First-principles data

Formula	System	Method	Remark	Result
t-phase ZrO2 (space group P42/nmc)	clamped to the polar phase's (001) plane at -2% biaxial strain, in its own lowest orientation	DFT-LDA	not checked against measurements	⟨ε_∞⟩ 5.61
CHCHCHCHCH adsorbed on Si-terminated hexagonal MoSi2(10-11)	-	r2SCAN+rVV10//rev-vdW-DF2	the same calculation in rev-vdW-DF2 missed its lab check	ΔE_f [CH4(g)/H2(g) reference] 5.36 eV